We ran HISS on F-decorated O vacancy near the interface of amorphous SiO2 on amorphous InGaZnO4 (interface model 2) (0.4 angstroms inside the SiO2 (amorphous) from interface 1) (remark: one site in one model; a metastable level in HSE06; the same calculation in HSE06 missed its lab check) and found that its transition level above valence band of amorphous InGaZnO4 (0/-1) is 3.37 eV.
We ran DFT-HSE06 on a Ga vacancy near the interface of amorphous Al2O3 on amorphous InGaZnO4 (0.4 Å into the amorphous InGaZnO4 from interface 1) (remark: one site in one model; a metastable level; includes a wider rearrangement of the stack; this method missed its lab check) and found that its transition level above valence band of amorphous InGaZnO4 (0/-1) is 1.61 eV.
When V_O defect in the interface region of a-HfO2 on a-InGaZnO4 (z = 2.0 Å into a-InGaZnO4 (z = 0 at interface 2), bonding neighbors: 2 Ga, 1 In, 1 Zn) is calculated with HISS (remark: one site in one model; one charge is only metastable; the glass itself may hold the carrier; a nearby site is lower; a lower state of another sort isn't counted; not converged with the cell's size; a lower structure may be missing; the same calculation in HSE06 missed its lab check), the transition level above valence band of amorphous InGaZnO4 (+2/0) is 3.68 eV.